Calculated properties

At the HSE06 on r2SCAN geometries level, an O atom (bonded to 3 In and 1 Zn; 2.79 Å from the defect) at interstitial H (charge -1; as H on metal; nearest metals Ga at 1.7 Å, In at 2.0 Å, In at 2.4 Å, In at 3.2 Å and Ga at 3.4 Å) in amorphous InGaZnO4 of low density (4.75 g/cm³) (remark: such values missed their lab check; a learned potential made the glass; usually not the lowest form at this charge) shows a ¹⁷O NMR quadrupolar coupling parameter C_Q of 1.42 MHz.
At the LAK on r2SCAN geometries level, an O atom (bonded to 3 In and 1 Ga at 1.91 to 2.33 Å) in amorphous InGaO_x (In/Ga = 3/1) (quenched sample no. 2, free of defects) (remark: such values missed their lab check; a learned potential made the glass; the sign means little, as η is near 1) shows a ¹⁷O NMR quadrupolar coupling parameter C_Q of 1.68 MHz.